Calculated properties

crystal & symmetry & method & mean density of states in a window of roughly ±0.4 eV centred on E$_{F}$ [states/eV per atom] & spin polarization ratio near the Fermi energy [%] & largest local magnetic moment (spin contribution) [μB] \\
\hline
Ti$_{5}$CrC$_{2}$N$_{4}$ & P1 & optPBE-vdW & 0.401 & 1.85 & 2.000 \\